| Compound | Space group | Case | Theory | Remark | Substitution energy [eV] |
|---|---|---|---|---|---|
| Ti3VWC5 | R3m, No. 160 | P_{C} defect (site 4 of 5), 1 in 20 | N12 | doubtful: it includes the strain energy of another functional's geometry | 0.73 |